{"formula": "a free-standing (010) film of 4 cation layers cut from polar orthorhombic (Pca21) Hf0.5Zr0.5O2", "case": "polar axis c, Hf and Zr in alternate planes, with 2 H2O taken up on each face per 27 Å² cell", "xc": "r2SCAN on r2SCAN+rVV10 geometries", "remark": "the same calculation in r2SCAN+rVV10 missed its lab check", "surface formation energy (mean of both faces, relative to the crystal and free H2O at 0 K) [J/m²]": -0.18}
{"formula": "Pbcn ZrO2 (011) slab in vacuum (7 cation layers)", "case": "indexed on a 5.0 × 5.6 × 5.2 Å cell, bare", "xc": "one-shot HSE06 on r2SCAN+rVV10 orbitals and geometries", "remark": "not checked against measurements; the Pbcn crystal isn't quite a minimum; it may have no barrier to the lower form; only metastable", "surface formation energy (mean of both faces) [J/m²]": 1.60}
{"formula": "unsupported 6-cation-layer HfO2 (010) slab cleaved from the antipolar Pbca phase", "case": "indexed on a 10.0 × 5.2 × 5.0 Å cell, at +3% biaxial strain, bare", "xc": "LDA on r2SCAN+rVV10 geometries", "remark": "not checked against measurements; it may have no barrier to the lower form; only metastable", "surface formation energy (mean of both faces, relative to the equally strained crystal) [J/m²]": 1.69, "energy relative to the unstrained bulk monoclinic (P21/c) phase [meV per cation]": 615.1, "absolute difference in E_vac between the top and bottom surfaces [eV]": 0.00}